Simulation summary

r2SCAN meta-GGA run on HfCoNiSi2 (C2/m) finished: mean distance from Hf to its 16 nearest neighbours = 2.946 Å